{"compound": "Na2PdPtIn", "space_group": "Imm2", "method": "r²SCAN+rVV10", "volume per atom [Å^3/atom]": 21.1}
{"compound": "CsCuHfSe3", "space_group": "Cmcm", "method": "r2SCAN", "density [g cm⁻³]": 6.33, "ΔE vs. competing phases [meV per atom]": -19, "atomisation energy per atom [eV atom⁻¹]": 4.40}
{"compound": "Sm2SnSb", "space_group": "R-3m", "system": "(10-11) surface", "method": "r2SCAN", "surface energy [J/m²]": 0.82}
{"compound": "Bf-TiB", "experimental value": "TiB (Pnma): density 4.57 g/cm³, cohesive energy 279 kcal/mol (298 K)", "method": "r2SCAN", "density [g cm⁻³]": 4.60, "atomisation energy per atom [eV atom⁻¹]": 6.33, "total DOS at the Fermi energy [per eV per atom]": 0.464}
{"compound": "Na2WO4", "space_group": "Cmcm", "method": "r2SCAN", "net spin moment [Bohr magnetons per atom]": 0.00}
{"compound": "BaPtTe2", "space_group": "Cmcm", "method": "r²SCAN+rVV10", "net spin moment [Bohr magnetons per atom]": 0.00}
{"compound": "Co5Ga2As2", "space_group": "R-3m", "method": "r2SCAN", "density [g cm⁻³]": 7.38, "ΔE vs. competing phases [meV per atom]": 193, "atomisation energy per atom [eV atom⁻¹]": 3.90, "total DOS at the Fermi energy [per eV per atom]": 0.67}
{"compound": "Be2GaPN4", "space_group": "Pc", "system": "(010) surface", "method": "r2SCAN", "surface energy [J/m²]": 1.81}